Crystal & Symmetry & System & Method & Result \\
\hline
CaTiSb2 & R3m & - & AM05 & lowest optical phonon at the zone centre (negative if imaginary) 111.9 cm⁻¹ \\
Hf1 O3 Sn1 & R3m & (0001) plane strained biaxially by -1.5% & DFT (r2SCAN) & lowest optical phonon at the zone centre (negative if imaginary) 136.9 cm⁻¹; mean electronic relative permittivity 5.216; long-wavelength refractive index (mean over directions) 2.284; birefringence (extraordinary less ordinary index) -0.081 \\
ordered Mg0.8Zn0.2O & I4/mmm & - & DFT-PBEsol & lowest optical phonon at the zone centre (negative if imaginary) 130.6 cm⁻¹; mean electronic relative permittivity 3.560; mean lattice thermal conductivity at 300 K 20.08 W/(m K); lattice thermal conductivity across the c axis at 300 K 22.42 W/(m K); mean lattice thermal conductivity at 300 K with a single isotope of each element 20.95 W/(m K); long-wavelength refractive index (mean over directions) 1.887 \\
Ca1 Cl1 O2 Sb1 & P21/m & - & r²SCAN+D3(BJ) & lowest optical phonon at the zone centre (negative if imaginary) 89.09 cm⁻¹; mean electronic relative permittivity 3.703; long-wavelength refractive index (mean over directions) 1.924 \\